DFT results

Ir(cod)Cp(g) + HCOOH(g) → Ir(HCOO)(cod)(g) + CpH(g), cod: 1,5-cyclooctadiene / ωB97X-D3(BJ) / Ir–C bond distance (reacting bond, first reactant): 2.19 Å / MBO(Ir–C) for the reacting bond in the first reactant: 1.99 / net charge on the Ir atom in reactant 1 by Hirshfeld partitioning: 0.19 e / r(H-O) for the reacting bond of reactant 2: 0.97 Å / MBO of the reacting H–O bond in reactant 2: 0.95
intermediate of the gas-phase ligand exchange Ir(EtCp)(cod) + AlH3 → IrH(cod) + AlH2(EtCp), singlet, with both the old and the new bonds; cod: 1,5-cyclooctadiene / ωB97X-D3(BJ) / d(Ir–C) for the bond broken by the reaction: 2.25 Å / Mayer bond order of the reaction's scissile Ir–C bond: 1.08 / d(Al–H) for the bond broken by the reaction: 1.86 Å / Mayer bond order of the reaction's scissile Al–H bond: 0.36 / Ir–H separation for the bond created by the reaction: 1.68 Å / Mayer bond index of the Ir-H bond that the reaction creates: 0.59